{"compound": "ordered AgInSe1.5S0.5", "space_group": "Pm, no. 6", "system": "under uniaxial strain of +2% in the [010] direction, other dimensions fixed", "method": "optB86b-vdW", "density of states within about 0.2 eV of the Fermi level [states/eV per atom]": 0.059}
{"compound": "Mo2PdSi3", "space_group": "Amm2, no. 38", "system": "in the unit cell of Mo2GeSi3", "method": "r2SCAN+SOC", "density of states within about 0.2 eV of the Fermi level [states/eV per atom]": 0.720}
{"compound": "A15 V3Pt", "space_group": "Pm-3n", "system": "+0.75% uniaxial strain along [110]", "method": "TM", "density of states within about 0.2 eV of the Fermi level [states/eV per atom]": 1.432}
{"compound": "Ti6CuTe2", "space_group": "P-62m, no. 189", "method": "AM05", "remark": "doubtful: the average over energy may be far from the value at the Fermi level itself, and can even change the other way", "density of states within about 0.2 eV of the Fermi level [states/eV per atom]": 0.713}
{"compound": "black elemental phosphorus", "space_group": "Cmce, no. 64", "system": "[100]–[001] shear strain: +4.5%", "method": "optB88-vdW", "density of states within about 0.2 eV of the Fermi level [states/eV per atom]": 0.025, "energy relative to the unstrained cell [meV/atom]": 7.277, "shear stress [GPa]": 2.600}
{"compound": "Pt2B", "space_group": "P63/mmc, no. 194", "system": "under biaxial strain of +0.75% in the (0001) plane", "method": "OFR2", "density of states within about 0.2 eV of the Fermi level [states/eV per atom]": 0.562, "energy relative to the unstrained cell [meV/atom]": 1.348, "mean in-plane stress, positive in tension [GPa]": 2.349}
{"compound": "TaNi2In", "space_group": "Fm-3m, no. 225", "method": "r²SCAN", "density of states within about 0.2 eV of the Fermi level [states/eV per atom]": 0.547, "mean Fermi velocity [10⁵ m/s]": 3.981, "Drude plasma energy (mean over directions) [eV]": 4.095, "resistivity times mean free path, ρλ (mean over directions) [10⁻¹⁶ Ω m²]": 12.98}
{"compound": "ZrZnPb2", "space_group": "P4/mmm, no. 123", "system": "1.5 GPa", "method": "MS-PBEl", "density of states within about 0.2 eV of the Fermi level [states/eV per atom]": 0.611}
{"compound": "La2InGe", "space_group": "Fm-3m", "method": "WC", "density of states within about 0.2 eV of the Fermi level [states/eV per atom]": 0.836, "mean Fermi velocity [10⁵ m/s]": 4.113}
{"compound": "BaAg3Si", "space_group": "R3m", "method": "BEEF-vdW", "density of states within about 0.2 eV of the Fermi level [states/eV per atom]": 0.385}
{"compound": "dihafnium sulfide", "space_group": "P-3m1, no. 164", "method": "HSE12+SOC", "density of states within about 0.2 eV of the Fermi level [states/eV per atom]": 0.193, "mean Fermi velocity [10⁵ m/s]": 6.323}
{"compound": "rock salt niobium(IV) carbide", "space_group": "Fm-3m, no. 225", "system": "[110]–[001] shear strain: +5.4%", "method": "rSCAN", "density of states within about 0.2 eV of the Fermi level [states/eV per atom]": 0.353, "mean Fermi velocity [10⁵ m/s]": 8.263, "energy relative to the unstrained cell [meV/atom]": 18.38, "shear stress [GPa]": 9.820}
{"compound": "ordered Hf0.5Ti0.5Ru", "space_group": "Fm-3m, no. 225", "method": "PBEsol", "density of states within about 0.2 eV of the Fermi level [states/eV per atom]": 0.217}
{"compound": "B2 MnPd", "space_group": "Pm-3m", "system": "+1.2% biaxial strain in the (001) plane", "method": "r²SCAN", "remark": "not the ground state", "density of states within about 0.2 eV of the Fermi level [states/eV per atom]": 0.399, "spin polarisation near the Fermi level [%]": -34.36, "largest spin moment on one atom [μB]": 4.226, "mean in-plane stress, positive in tension [GPa]": -1.419, "experimental value": "unstrained MnPd (P4/mmm): ordered moment = 4.4 μB (for Mn, neutron diffraction)"}
{"compound": "NiCu2Sn", "space_group": "Amm2", "method": "LDA", "density of states within about 0.2 eV of the Fermi level [states/eV per atom]": 0.447}
{"compound": "RePt8", "space_group": "I4/mmm, no. 139", "method": "HSEsol", "density of states within about 0.2 eV of the Fermi level [states/eV per atom]": 0.785}
{"compound": "YAgAs", "space_group": "P63/mmc", "method": "PBEsol", "density of states within about 0.2 eV of the Fermi level [states/eV per atom]": 0.569, "Drude plasma energy (mean over directions) [eV]": 3.725, "Drude plasma energy (in the basal plane) [eV]": 3.356, "Drude plasma energy (along c) [eV]": 4.371, "resistivity times mean free path, ρλ (mean over directions) [10⁻¹⁶ Ω m²]": 16.31, "resistivity times mean free path, ρλ (in the basal plane) [10⁻¹⁶ Ω m²]": 21.84}
{"compound": "InCu4Sn", "space_group": "F-43m, no. 216", "system": "in the unit cell of AgCu4Sn", "method": "WC", "density of states within about 0.2 eV of the Fermi level [states/eV per atom]": 0.230}
{"compound": "HfAuAg", "space_group": "I4mm", "method": "PBEsol", "density of states within about 0.2 eV of the Fermi level [states/eV per atom]": 0.508, "mean Fermi velocity [10⁵ m/s]": 2.360, "elastic constant C11 [GPa]": 164.4, "elastic constant C12 [GPa]": 173.0, "elastic constant C13 [GPa]": 119.2, "elastic constant C33 [GPa]": 265.1}
{"compound": "PdAu2Sn4", "space_group": "R-3m, no. 166", "method": "r2SCAN+rVV10", "density of states within about 0.2 eV of the Fermi level [states/eV per atom]": 0.395}
{"compound": "CoPt", "space_group": "R-3m, no. 166", "method": "optB86b-vdW", "density of states within about 0.2 eV of the Fermi level [states/eV per atom]": 1.036, "mean Fermi velocity [10⁵ m/s]": 3.758, "spin polarisation near the Fermi level [%]": -51.59, "largest spin moment on one atom [μB]": 1.808, "experimental value": "CoPt (CuAuI type, P4/mmm): ordered moment = 1.6 μB (for Co, atomically ordered)"}
{"compound": "InTlBi2", "space_group": "I-42d", "method": "r2SCAN+SOC", "density of states within about 0.2 eV of the Fermi level [states/eV per atom]": 0.157}
{"compound": "FeCo4Pd", "space_group": "P2/m, no. 10", "method": "PBEsol", "density of states within about 0.2 eV of the Fermi level [states/eV per atom]": 0.911, "spin polarisation near the Fermi level [%]": -67.61, "shear modulus (Hill average) [GPa]": 100.5, "Young's modulus (Hill average) [GPa]": 262.2, "largest spin moment on one atom [μB]": 2.713, "Poisson's ratio (Hill average)": 0.304}
{"compound": "Zr2N", "space_group": "P-3m1, no. 164", "method": "HSE06", "density of states within about 0.2 eV of the Fermi level [states/eV per atom]": 0.718, "mean Fermi velocity [10⁵ m/s]": 3.176}